Compound  Space group  System  Method  Substitution energy [eV]
trigonal IrGe4  P3_121  calcium substituting for iridium, 1/6 substitution  PET-OMat-S (machine-learned potential)  1.89